DFT results

Task: estimate the r2SCAN+rVV10 result for Ni3GaAs3 (No. 166).
Answer: formation energy -0.1 eV per atom

Q: What does DFT (r2SCAN) give for HfZr2C (Cm)?
A: The volume is 18 Å³ per atom.

Q: What does r2SCAN+DMFT at 600 K with no U on the anions and a fixed double counting give for NaCa6Mn7Te14 (No. 147) (double counting: fixed, bands: r2scan, kelvin: 600)?
A: The magnetic ions' share of the states at the poorer edge of the gap by DMFT, taken as 0 if there is no gap or a wide band sets it is 0.00 %.

Q: What does DFT (r2SCAN) give for orthorhombic CoTe2 (Pnnm)?
A: The energy given off on taking up solid S is 0.57 eV per S atom and the mass that the first step takes up as S is 13.6 %.

Task: estimate the r2SCAN+rVV10 result for NiMnS2 (No. 156).
Answer: largest atomic moment 3.96 μB and magnetisation 0.00 T

Task: estimate the r2SCAN+rVV10 result for Sc2SbTe3 (No. 164).
Answer: density 5.41 g/cm³, energy above competing phases 56 meV/atom, cohesive energy 4.27 eV/atom and states at Fermi level 0.13 per eV per atom

Q: What does r2SCAN+DMFT at 600 K with a fixed double counting, paramagnetic give for NaFePd6 (No. 225) (double counting: fixed, bands: r2scan, kelvin: 600)?
A: The paramagnet's gap by DMFT is 0.0 eV, the paramagnet's largest lasting local moment along one axis by DMFT is 3.01 μB and the largest instantaneous local moment along one axis by DMFT is 3.13 μB.

Q: What does r2SCAN+U give for NaBaFe3O6 (No. 206)?
A: The gain of a non-collinear order over the lowest collinear one is 24.1 meV per magnetic atom, the gain of a non-collinear order with the crystal held is 28.0 meV per magnetic atom, the gain of a non-coplanar order over the lowest flat or collinear one is 0.0 meV per magnetic atom, the gain of the lowest order found, collinear or not, over the try's own is 24.1 meV per magnetic atom, the angle between the nearest spins that lie on no one line is 120 ° and the net moment per magnetic atom with spins free to turn is 0.00 μB.

Q: What does DFT (r2SCAN) give for Sr3BiN (No. 194)?
A: The volume is 29 Å³ per atom.

Task: estimate the DFT (r2SCAN) result for Sc4BN5 (C2).
Answer: volume 11 Å³ per atom

Q: What does DFT (r2SCAN) give for ZnGeC (No. 2)?
A: The density is 5.08 g/cm³, the energy above competing phases is 72 meV/atom, the cohesive energy is 4.25 eV/atom and the states at Fermi level is 0.09 per eV per atom.

Q: What does r2SCAN+rVV10 give for RuPd3P5 (No. 15) (nonmagnetic calculation)?
A: The volume is 16 Å³ per atom.

Task: estimate the DFT (r2SCAN) result for Mn2TeSe (No. 187).
Answer: volume 22 Å³ per atom

Q: What does r2SCAN+U give for Ni2Rh2O5 (No. 12)?
A: The largest atomic moment is 1.67 μB, the magnetisation is 0.00 T, the size of the spin polarisation at Fermi level is 0.00 % and the lead of parallel spins over the best other order is -41 meV per magnetic atom.

Q: What does r2SCAN+rVV10 give for tetragonal MnCuAs?
A: The density is 7.22 g/cm³, the energy above competing phases is 55 meV/atom, the cohesive energy is 3.80 eV/atom and the states at Fermi level is 0.15 per eV per atom.

Q: What does DFT (r2SCAN) give for KNbF6 (Fm-3m)?
A: The density is 2.17 g/cm³, the energy above competing phases is 13 meV/atom and the cohesive energy is 4.96 eV/atom.

Q: What does r2SCAN+U give for SrMnO2(SO4) (P-1)?
A: The theoretical band gap is 0.0 eV.

Q: What does DFT (r2SCAN) give for Ti2O3 (No. 70)?
A: The density is 4.52 g/cm³, the energy above competing phases is 45 meV/atom, the cohesive energy is 6.69 eV/atom and the states at Fermi level is 0.39 per eV per atom.
In the lab, Ti2O3 (R-3c) shows a cohesive energy of 6.7 eV per atom (heat of atomization of crystalline solid). In the lab, Ti2O3 (trigonal, R-3c) shows a density of 4.6 g/cm³.

Task: estimate the r2SCAN+U result for SrNiO(BO3) (No. 62).
Answer: shear modulus 53 GPa and Young's modulus 138 GPa

Task: estimate the DFT (r2SCAN) result for Co2PtGe (No. 119).
Answer: largest atomic moment 1.72 μB, magnetisation 0.63 T, size of the spin polarisation at Fermi level 51 % and lead of parallel spins over the best other order 14 meV per magnetic atom

Q: What does DFT (r2SCAN) give for Sc3GaO4 (P-3)?
A: The magnetic moment is 0.0 μB per atom.

Task: estimate the r2SCAN+rVV10 result for InAlSe2 (No. 140) (remark: the crystal is unstable).
Answer: energy to give off solid Se 1.57 eV per Se atom

Task: estimate the r2SCAN+rVV10 result for BeCdSn2As4 (I-42m).
Answer: shear modulus 35 GPa and Young's modulus 89 GPa

Task: estimate the DFT (r2SCAN) result for Cr2Cu5Ga3 (C2/m).
Answer: density 8.23 g/cm³, energy above competing phases 42 meV/atom, cohesive energy 3.56 eV/atom and states at Fermi level 0.29 per eV per atom

Q: What does DFT (r2SCAN) give for Sr3ZnTcO6 (No. 167)?
A: The formation energy is -2.5 eV per atom.

Q: What does r2SCAN+rVV10 give for Au3SeF (P1)?
A: The formation energy is -0.3 eV per atom.

Q: What does AFQMC on cohesion (against r2SCAN) give for Ag4TeO5 (I4/m)?
A: The correction by AFQMC to the cohesive energy is -0.10 eV per atom.

Q: What does DFT (r2SCAN) give for the (10-11) surface of Ta2NbCo9 (P-3m1)?
A: The surface energy is 2.8 J/m².

Q: What does DFT (r2SCAN) give for Ba3O2(O2) (No. 63)?
A: The density is 5.91 g/cm³, the energy above competing phases is 61 meV/atom and the cohesive energy is 4.91 eV/atom.

Q: What does hybrid DFT (HSE06) give for LaMn3AlN4 (No. 88)?
A: The magnetic moment is 0.0 μB per atom.

Q: What does DFT (r2SCAN) give for FeVS4 (No. 82)?
A: The formation energy is -0.6 eV per atom.

Q: What does r2SCAN+U give for V2AsO6 (No. 7)?
A: The largest atomic moment is 1.39 μB, the magnetisation is 0.00 T and the lead of parallel spins over the best other order is -38 meV per magnetic atom.